Simulation summary

## TaZrCN (P4/mmm), Se substituting for N, 1 in 8
vdW-DF-cx results
electronic DOS in a window of about ±0.4 eV centered on the Fermi energy: 0.321 states/eV per atom

## diamond-cubic Ge (Fd-3m)
LDA results
electronic DOS in a window of about ±0.4 eV centered on the Fermi energy: 0.027 states/eV per atom

## MnCo6Pt (P4/mmm), Zn substituting for Co (next to 8 Co and 4 Mn), 16.7% Zn
PBEsol results
remark: doubtful
electronic DOS in a window of about ±0.4 eV centered on the Fermi energy: 1.224 states/eV per atom
DOS spin polarization near EF: -37.70 %
net magnetic moment of the simulation cell (spin only): 10.86 μ_B
highest spin magnetic moment among all atomic sites: 2.892 μ_B

## hafnium zirconium niobium nitride Hf2Zr3NbN6 (No. 156)
PBEsol results
electronic DOS in a window of about ±0.4 eV centered on the Fermi energy: 0.283 states/eV per atom

## platinum (Pt), substitutional Co dopant (CoPt), 1 in 27
PBE results
electronic DOS in a window of about ±0.4 eV centered on the Fermi energy: 1.434 states/eV per atom
DOS spin polarization near EF: -8.23 %
net magnetic moment of the simulation cell (spin only): 3.808 μ_B
highest spin magnetic moment among all atomic sites: 2.156 μ_B

## TiMoS4 (P-6m2), P substituting for S (next to 3 Mo), 1 in 16
TPSS results
electronic DOS in a window of about ±0.4 eV centered on the Fermi energy: 0.371 states/eV per atom

## ordered Ge0.75Sn0.25 (No. 156)
BLYP results
electronic DOS in a window of about ±0.4 eV centered on the Fermi energy: 0.094 states/eV per atom

## ordered Hf0.5Ti0.5Si2 (No. 12)
PBE results
electronic DOS in a window of about ±0.4 eV centered on the Fermi energy: 0.267 states/eV per atom